With LDA, we obtain for an isolated sheet of Fe2PBr (P4mm, no. 99) (1L) (remark: doubtful: it includes the strain energy of another functional's geometry) an enthalpy of formation of 0.0 eV per atom.
With r2SCAN+D3(BJ)-ATM, we obtain for Na3WMo2O6 (C2/m) (remark: doubtful: it includes the strain energy of another functional's geometry) an enthalpy of formation of -1.8 eV per atom.
Calculations on W2MoSi6 (C222, no. 21) with GGA-PBE yield an enthalpy of formation of -0.3 eV per atom.
Calculations on CdZnSSe (P3m1, no. 156) with GGA-PBE yield an enthalpy of formation of -0.6 eV per atom.